Simulation summary

Task: estimate the SG4 result for delafossite YCuO₂ in R3̄m.
Answer: volume 15.1 Å³ per atom